PBE0-D3(BJ)//ωB97X-D3(BJ) gives F atom loss from gaseous ReF5 to form ReF4 (remark: not checked against measurements) a bond dissociation energy (BDE) at 0 K of 3.98 eV.